Simulation summary

| formula | symmetry | system | method | energy relative to the unstrained cell [meV/atom] | uniaxial stress, positive in tension [GPa] |
|---|---|---|---|---|---|
| N2NbRuZr | No. 160 | -3% strain along the [0001] axis, no transverse cell relaxation | MACE-MPA-0 (machine-learned potential) | 13.51 | -11.81 |